Calculated properties

rhombohedral SrPbHfZrO$_{6}$ in R3m, no. 160
functional: SevenNet-0 (machine-learned potential)
remark: doubtful: the cell and its end members may not have kept one structure
formation energy referenced to the R3m phases of Pb$_{2}$HfZrO$_{6}$ and Sr$_{2}$HfZrO$_{6}$: 0.646 meV atom⁻¹